Crystal & Symmetry & Functional & Remark & Mixing enthalpy with respect to C2/m La2AgAs2O and C2/m La2AgAs2S [meV/atom] \\
\hline
La4Ag2As4SO & Cm & SevenNet-0 (machine-learned potential) & doubtful: the cell and its end members may not have kept one structure & 37.02 \\